Simulation summary

Task: estimate the DFT (LDA) result for a sheet of PbSe (+2% biaxial strain in its plane).
Answer: ionization energy 4.81 eV

Task: estimate the PBE+D3(BJ) result for HfZrSe3S3 (Pm).
Answer: computed minimum vertical band gap 0.424 eV